Simulation summary

Hf2TiN3 (space group P-3m1), -1.5% biaxial strain in the (0001) plane / DFT-PBE / average DOS within approximately ±0.2 eV of the Fermi level: 0.333 states/eV per atom
PbCdSeTe (space group R3m), -3% uniaxial strain along [11-20] / DFT-PBEsol / calculated band gap E$_g$: 0.00 eV
orthorhombic barium peroxide (BaO$_2$) (space group Pnma), at p = 1.5 GPa / DFT-r2SCAN / lattice parameter a: 8.534 Å / unit-cell parameter b: 5.336 Å / c lattice constant: 4.297 Å / density ρ: 5.747 g/cm3 / average nearest-neighbor distance ⟨d$_{NN}$⟩: 1.808 Å / smallest first-neighbour distance of oxygen: 1.465 Å [experimental value: BaO2 (tetragonal, I4/mmm) at ambient pressure: density 5.43 g/cm³]
orthorhombic Sn$_4$AuPdSb$_4$ (space group C222), [010] axis strained uniaxially by +2.4% / DFT-PBEsol / uniaxial stress σ (positive in tension): 1.624 GPa
trigonal mercuric telluride (HgTe) (space group P3$_2$21), at p = 0.5 GPa / DFT-r2SCAN / calculated band gap E$_g$: 0.75 eV [experimental value: HgTe (zincblende, F-43m) at ambient pressure: band gap 0.0 eV (298 K, zero-gap, direct)]
trigonal Ga$_2$PSb (space group P3m1), (0001) biaxial strain, ε = +1% / PBE+D3 / average DOS within approximately ±0.2 eV of the Fermi level: 0.057 states/eV per atom
hexagonal FeCuP (space group P-62m) / SevenNet-l3i5 (machine-learned potential) (remark: without LO-TO splitting) / maximum zone-center phonon frequency (no LO-TO splitting): 448 1/cm
tetragonal sodium bisulfide (NaSH) (space group P4/nmm) / TPSS (remark: doubtful: it includes the strain energy of another functional's geometry) / relative energy E$_{rel}$ (reference: Pbcm structure): 8.26 meV/atom